Simulation summary

| crystal | method | remark | result |
|---|---|---|---|
| GaSb/In₀.₅Al₀.₅As₀.₁₈₇₅Sb₀.₈₁₂₅ interface grown on GaSb(001) | HSE06 + spin-orbit coupling | - | CBM of In₀.₅Al₀.₅As₀.₁₈₇₅Sb₀.₈₁₂₅ relative to GaSb 0.186 eV; VBM of GaSb relative to In₀.₅Al₀.₅As₀.₁₈₇₅Sb₀.₈₁₂₅ 0.200 eV; calculated band gap Eg of GaSb 0.589 eV; calculated band gap Eg of In₀.₅Al₀.₅As₀.₁₈₇₅Sb₀.₈₁₂₅ 0.975 eV |
| InAs/InAsSb (Sb fraction 0.25) interface grown on GaSb(001) | HSE06 + spin-orbit coupling | - | CBM of InAs₀.₇₅Sb₀.₂₅ relative to InAs 0.070 eV; VBM of InAs relative to InAs₀.₇₅Sb₀.₂₅ -0.273 eV; calculated band gap Eg of InAs 0.263 eV; calculated band gap Eg of InAs₀.₇₅Sb₀.₂₅ 0.059 eV |
| PbHfO₃/Ba₀.₅Sr₀.₅Sn₀.₅Ti₀.₅O₃ interface grown on PbHfO₃(001) | a dielectric-dependent hybrid + spin-orbit coupling | this method failed a lab check: barrier for electrons | CBM of Ba₀.₅Sr₀.₅Sn₀.₅Ti₀.₅O₃ relative to PbHfO₃ 0.448 eV |
| InAlAs (In fraction 0.5625)/InAsP (P fraction 0.8125) interface grown on InP(001) | HSE06 + spin-orbit coupling | - | CBM of InAs₀.₁₈₇₅P₀.₈₁₂₅ relative to In₀.₅₆₂₅Al₀.₄₃₇₅As -0.237 eV; VBM of In₀.₅₆₂₅Al₀.₄₃₇₅As relative to InAs₀.₁₈₇₅P₀.₈₁₂₅ 0.110 eV; calculated band gap Eg of In₀.₅₆₂₅Al₀.₄₃₇₅As 1.293 eV; calculated band gap Eg of InAs₀.₁₈₇₅P₀.₈₁₂₅ 1.166 eV |
| InAlSb (In fraction 0.4375)/InGaSb (In fraction 0.4375) interface grown on In₀.₄₃₇₅Ga₀.₅₆₂₅Sb(001) | HSE06 + spin-orbit coupling | - | CBM of In₀.₄₃₇₅Ga₀.₅₆₂₅Sb relative to In₀.₄₃₇₅Al₀.₅₆₂₅Sb -0.656 eV; VBM of In₀.₄₃₇₅Al₀.₅₆₂₅Sb relative to In₀.₄₃₇₅Ga₀.₅₆₂₅Sb -0.241 eV; calculated band gap Eg of In₀.₄₃₇₅Al₀.₅₆₂₅Sb 1.133 eV; calculated band gap Eg of In₀.₄₃₇₅Ga₀.₅₆₂₅Sb 0.236 eV |
| InAlAs (In fraction 0.125)/AlAsSb (Sb fraction 0.8125) interface grown on InP(001) | HSE06 + spin-orbit coupling | - | CBM of AlAs₀.₁₈₇₅Sb₀.₈₁₂₅ relative to In₀.₁₂₅Al₀.₈₇₅As 0.176 eV; VBM of In₀.₁₂₅Al₀.₈₇₅As relative to AlAs₀.₁₈₇₅Sb₀.₈₁₂₅ -0.657 eV; calculated band gap Eg of In₀.₁₂₅Al₀.₈₇₅As 1.679 eV; calculated band gap Eg of AlAs₀.₁₈₇₅Sb₀.₈₁₂₅ 1.197 eV |
| MgSTe (Te fraction 0.4375)/CdSe interface grown on ZnTe(001) | HSE06 + spin-orbit coupling | - | CBM of CdSe relative to MgS₀.₅₆₂₅Te₀.₄₃₇₅ -1.512 eV; VBM of MgS₀.₅₆₂₅Te₀.₄₃₇₅ relative to CdSe -0.034 eV; calculated band gap Eg of MgS₀.₅₆₂₅Te₀.₄₃₇₅ 2.927 eV; calculated band gap Eg of CdSe 1.381 eV |
| Si/SiGe (Ge fraction 0.75) interface grown on Si₀.₇₅Ge₀.₂₅(001) | HSE06 + spin-orbit coupling | - | CBM of Si₀.₂₅Ge₀.₇₅ relative to Si 0.428 eV; VBM of Si relative to Si₀.₂₅Ge₀.₇₅ -0.661 eV; calculated band gap Eg of Si 0.961 eV; calculated band gap Eg of Si₀.₂₅Ge₀.₇₅ 0.728 eV |
| InAsSb (Sb fraction 0.0625)/AlSb interface grown on InAs₀.₉₃₇₅Sb₀.₀₆₂₅(001) | HSE06 + spin-orbit coupling | - | CBM of AlSb relative to InAs₀.₉₃₇₅Sb₀.₀₆₂₅ 1.395 eV; VBM of InAs₀.₉₃₇₅Sb₀.₀₆₂₅ relative to AlSb -0.138 eV; calculated band gap Eg of InAs₀.₉₃₇₅Sb₀.₀₆₂₅ 0.207 eV; calculated band gap Eg of AlSb 1.464 eV |
| In0.8125Al0.1875As/GaSb on GaSb(001) | HSE06 + spin-orbit coupling | - | CBM of GaSb relative to In₀.₈₁₂₅Al₀.₁₈₇₅As 0.659 eV; VBM of In₀.₈₁₂₅Al₀.₁₈₇₅As relative to GaSb -0.617 eV; calculated band gap Eg of In₀.₈₁₂₅Al₀.₁₈₇₅As 0.548 eV; calculated band gap Eg of GaSb 0.589 eV |
| InP/In0.625Al0.3125Ga0.0625As on InP(001) | HSE06 + spin-orbit coupling | - | CBM of In₀.₆₂₅Al₀.₃₁₂₅Ga₀.₀₆₂₅As relative to InP -0.037 eV; VBM of InP relative to In₀.₆₂₅Al₀.₃₁₂₅Ga₀.₀₆₂₅As -0.317 eV; calculated band gap Eg of InP 1.384 eV; calculated band gap Eg of In₀.₆₂₅Al₀.₃₁₂₅Ga₀.₀₆₂₅As 1.030 eV |
| SiSn (Sn fraction 0.125)/Ge interface grown on Ge(110) | HSE06 + spin-orbit coupling | - | CBM of Ge relative to Si₀.₈₇₅Sn₀.₁₂₅ 0.307 eV; VBM of Si₀.₈₇₅Sn₀.₁₂₅ relative to Ge -0.408 eV; calculated band gap Eg of Si₀.₈₇₅Sn₀.₁₂₅ 0.817 eV; calculated band gap Eg of Ge 0.716 eV |
| β-(In₀.₁₂₅Ga₀.₈₇₅)₂O₃/β-Al₀.₅In₀.₂₅Ga₁.₂₅O₃ interface grown on β-Ga₂O₃(001) | a dielectric-dependent hybrid + spin-orbit coupling | - | CBM of β-Al0.5In0.25Ga1.25O3 relative to β-(In0.125Ga0.875)2O3 0.324 eV; calculated band gap Eg of β-(In0.125Ga0.875)2O3 4.863 eV; calculated band gap Eg of β-Al₀.₅In₀.₂₅Ga₁.₂₅O₃ 5.159 eV |
| In₀.₂₅Al₀.₇₅As₀.₁₂₅P₀.₈₇₅/AlGaP (Al fraction 0.8125) interface grown on GaP(001) | HSE06 + spin-orbit coupling | - | CBM of Al₀.₈₁₂₅Ga₀.₁₈₇₅P relative to In₀.₂₅Al₀.₇₅As₀.₁₂₅P₀.₈₇₅ 0.021 eV; VBM of In₀.₂₅Al₀.₇₅As₀.₁₂₅P₀.₈₇₅ relative to Al₀.₈₁₂₅Ga₀.₁₈₇₅P 0.277 eV; calculated band gap Eg of In₀.₂₅Al₀.₇₅As₀.₁₂₅P₀.₈₇₅ 1.910 eV; calculated band gap Eg of Al₀.₈₁₂₅Ga₀.₁₈₇₅P 2.208 eV |
| MgSe0.4375Te0.5625/CdSe0.9375Te0.0625 on Zn0.8125Mg0.1875Te(001) | HSE06 + spin-orbit coupling | - | CBM of CdSe₀.₉₃₇₅Te₀.₀₆₂₅ relative to MgSe₀.₄₃₇₅Te₀.₅₆₂₅ -1.463 eV; VBM of MgSe₀.₄₃₇₅Te₀.₅₆₂₅ relative to CdSe₀.₉₃₇₅Te₀.₀₆₂₅ -0.097 eV; calculated band gap Eg of MgSe₀.₄₃₇₅Te₀.₅₆₂₅ 2.859 eV; calculated band gap Eg of CdSe₀.₉₃₇₅Te₀.₀₆₂₅ 1.299 eV |
| GaAs/Al0.9375Ga0.0625As on GaAs(001) | HSE06 + spin-orbit coupling | - | CBM of Al₀.₉₃₇₅Ga₀.₀₆₂₅As relative to GaAs 0.118 eV; VBM of GaAs relative to Al₀.₉₃₇₅Ga₀.₀₆₂₅As 0.546 eV; calculated band gap Eg of GaAs 1.304 eV; calculated band gap Eg of Al₀.₉₃₇₅Ga₀.₀₆₂₅As 1.968 eV |